First-principles data

Compound & Symmetry & System & Theory & Result \\
\hline
SrCaCl4 & Cmmm & - & LDA & electron band mass 0.52 m_0 \\
CuZn2GaTe4 & I-42m & - & MACE-MPA-0 (machine-learned potential) & volume per atom 29 Å³/atom \\
Fr2NaBiH2F4 & I4/mmm & - & PBEsol & frequency of the lowest Γ-point optical mode (negative values denote imaginary frequencies) 47.72 cm^-1; ⟨ε∞⟩ 3.331; zero-frequency electronic refractive index (directional average) 1.825; birefringence (ne − no) 0.188 \\
Cu3Au-type Pt3Cd & - & - & r²SCAN+SOC & electronic density of states near the Fermi level (within about 0.2 eV) 0.880 states/eV per atom \\
ScZnInO4 & Imma & - & r²SCAN & density 5.582 g/cc; avg. NN distance rNN 2.054 angstrom; unit-cell edge length a 6.230 angstrom; cell parameter along the b axis 6.253 angstrom; c-axis length 8.833 angstrom; average distance from the In site to its 6 nearest neighbors 2.173 angstrom \\
Ca2Ga2Al2Se3S5 & P1 & - & PET-OMat-S (machine-learned potential) & transverse acoustic velocity vT in polycrystalline form 2.321 km s⁻¹; Debye temperature from elastic constants 266.6 K \\
MgCu2GeTe4 & I-42m & +3% (001) biaxial strain & HSE06 & calculated VBM–CBM gap 0.8 eV \\
Ba5Sb2OS & P4/mmm & - & AM05 & volume per atom 36 Å³/atom \\
RbK2P & Fm-3m & - & r²SCAN & E_form -0.3 eV per atom \\
CdZnSeTe & I212121 & external pressure of 4 GPa & r²SCAN & frequency of the lowest Γ-point optical mode (negative values denote imaginary frequencies) 37.46 cm^-1 \\
InGaSTe2 & Cc & -1% (001) biaxial strain & r²SCAN & first-shell Te bond distance (max.) 2.852 angstrom; ε⊥ (normal to the (001) plane) 0.322 % \\
YLiS2 & P2/m & - & HISS & calculated VBM–CBM gap 3.7 eV \\